Simulation summary

FeB-type ZrGe, silicon dopant on a germanium site, 1 in 16 by LDA (remark: doubtful: it includes the strain energy of another functional's geometry) → substitution energy -0.2 eV
Np4AsP3 (Im-3m) by OFR2 → density of states within about 0.4 eV of the Fermi level 1.657 states/eV per atom, spin polarisation near the Fermi level 84.58 %, largest spin moment on one atom 3.766 μB
orthorhombic RuPdGaAl (#47), neutral palladium vacancy defect, 32-atom cell by r2SCAN+rVV10 → density of states within about 0.4 eV of the Fermi level 0.263 states/eV per atom
CaAlAsO (P63mc) by SevenNet-l3i5 (machine-learned potential) → elastic constant C44 24.43 GPa, Poisson's ratio (Hill average) 0.286, longitudinal speed of sound in a polycrystal 5.172 km/s, transverse speed of sound in a polycrystal 2.832 km/s, elastic Debye temperature 352.1 K
MgGeAs2 (I-42d), Se substituting for Mg, 1 in 10 by r2SCAN → lattice constant a 6.028 Å, lattice constant c 10.90 Å, mean distance from the doped site to its 4 nearest neighbours 2.756 Å, change in volume per atom 0.369 %
RaTe, thin (110)-oriented layer, about 13 Å thick, with Cd for the outermost Ra by r2SCAN → density of states within about 0.2 eV of the Fermi level 0.481 states/eV per atom
Ta3Mo5 (I4mm), (100) surface, 11.2 Å film by EAM (force field) → surface energy 2.1 J/m2
hexagonal Sc<sub>3</sub>P<sub>2</sub>Bi (#194), neutral scandium antisite on the bismuth site, 36-atom cell by OFR2 → density of states within about 0.4 eV of the Fermi level 0.455 states/eV per atom